the reaction AlHCl* → AlH* + Cl* on Al/Ni-terminated NiAl(110) was studied in rev-vdW-DF2 (remark: this method puts whole depositions too far uphill), where its reaction energy with each species adsorbed separately equals 0.60 eV. Within r2SCAN, beta′-MgAg (remark: not checked against measurements) is found to have a percentage Mg s character of the projected density of states at the Fermi level of 19 %, a Mg p-state weight in the summed PDOS at EF of 26 %, a percentage Ag s character of the projected density of states at the Fermi level of 18 %, an Ag p-state weight in the summed PDOS at EF of 31 % and an Ag d-state weight in the summed PDOS at EF of 6 %.